First-principles data

Task: estimate the rev-vdW-DF2 with spin-orbit coupling result for the HfSSe-on-GaSe bilayer, AbbA CaB stacked, with the HfSSe layer ordered Se-Hf-S upward (stacking sequence read from the bottom up, capital letters denote anions, lattice-matched by strain) (remark: not checked against measurements).
Answer: valence band maximum relative to the vacuum above (at 0.14 of the way from Γ to K) -5.813 eV, share of the valence band maximum on layer 1 from the bottom 80 %, share of the valence band maximum on layer 2 from the bottom 20 %, conduction band minimum relative to the vacuum above (at M) -5.140 eV, share of the conduction band minimum on layer 1 from the bottom 1 % and share of the conduction band minimum on layer 2 from the bottom 99 %

Q: What does PBEsol give for an SnS-type monolayer of Ge2STe (Ge and S above, Ge and Te below) (relaxed from a polar start) (remark: not checked against measurements; another form is lower than the polar one)?
A: The valence band maximum relative to the vacuum above is -4.309 eV and the conduction band minimum relative to the vacuum above is -3.590 eV.

Q: What does r²SCAN+rVV10 give for monolayer PtSe2 on a polar monolayer of α-In2Se3-type In2Te3 (2×2 on √3×√3 cells, rotated by 30°, the polar layer strained to fit, the polar layer's dipole towards PtSe2, which lies on its fourfold side) (remark: not checked against measurements)?
A: The valence band maximum relative to the vacuum above (at 0.40 of the way from Γ to K in the supercell's folded zone) is -4.815 eV, the share of the valence band maximum on layer 1 from the bottom is 100 %, the share of the valence band maximum on layer 2 from the bottom is 0.00 %, the conduction band minimum relative to the vacuum above (at M in the supercell's folded zone) is -4.392 eV, the share of the conduction band minimum on layer 1 from the bottom is 6 % and the share of the conduction band minimum on layer 2 from the bottom is 94 %.

Q: What does HSE06 on r²SCAN+rVV10 geometries give for parallel bilayer ZnI2 (CdI2 prototype) in the eclipsed AA stacking AbC AbC (stacking written from the bottom layer up, anion sites capitalized) (remark: not checked against measurements)?
A: The valence band maximum relative to the vacuum above (at 0.22 of the way from Γ to M) is -6.657 eV, the share of the valence band maximum on layer 1 from the bottom is 50 %, the share of the valence band maximum on layer 2 from the bottom is 50 %, the conduction band minimum relative to the vacuum above (at M) is -3.747 eV, the share of the conduction band minimum on layer 1 from the bottom is 50 % and the share of the conduction band minimum on layer 2 from the bottom is 50 %.

Q: What does HSE06 on r²SCAN+rVV10 geometries give for parallel (P) GaSe-type InS on ZrSe2, stacked AbC BccB from bottom to top (stacking sequence read from the bottom up, capital letters denote anions, lattice-matched by strain) (remark: not checked against measurements)?
A: The valence band maximum relative to the vacuum above (at Γ) is -6.316 eV, the share of the valence band maximum on layer 1 from the bottom is 100 %, the share of the valence band maximum on layer 2 from the bottom is 0.00 %, the conduction band minimum relative to the vacuum above (at M) is -5.012 eV, the share of the conduction band minimum on layer 1 from the bottom is 99 % and the share of the conduction band minimum on layer 2 from the bottom is 1 %.

Q: What does rev-vdW-DF2 give for monolayer ZrS2 on a polar monolayer of CuGaP2Se6 (√3×√3 on 1×1 cells, rotated by 30°, the polar layer strained to fit, the polar layer's dipole towards ZrS2, which lies on its side with the Cu) (remark: not checked against measurements)?
A: The valence band maximum relative to the vacuum above is -5.747 eV and the conduction band minimum relative to the vacuum above is -5.494 eV.

Task: estimate the rev-vdW-DF2 with spin-orbit coupling result for a bilayer of GaSe-type Ga2SSe (S-Ga-Ga-Se from the bottom) on GaSe in AbbA CaaC stacking (stacking sequence read from the bottom up, capital letters denote anions, lattice-matched by strain) (remark: not checked against measurements).
Answer: valence band maximum relative to the vacuum above (at 0.14 of the way from Γ to K) -5.555 eV, share of the valence band maximum on layer 1 from the bottom 65 %, share of the valence band maximum on layer 2 from the bottom 35 %, conduction band minimum relative to the vacuum above (at Γ) -4.193 eV, share of the conduction band minimum on layer 1 from the bottom 14 % and share of the conduction band minimum on layer 2 from the bottom 86 %

Task: estimate the LDA result for a parallel bilayer of MgCl2 on PtS2 in AbC BcA stacking (sites lettered from the bottom, anions in capitals, strained to a common lattice) (remark: not checked against measurements).
Answer: valence band maximum relative to the vacuum above -6.346 eV and conduction band minimum relative to the vacuum above -4.618 eV